DFT results

When the Zr4Cu3 (1 1 0) surface in I4/mmm is calculated with r²SCAN (remark: on (110), O next to Zr, H to Cu and Zr), the activation barrier E_a for H2O(ads) dissociation calculated with the r2SCAN functional is 0.11 eV and the r2SCAN saddle-point energy for H2O dissociation is -0.989 eV.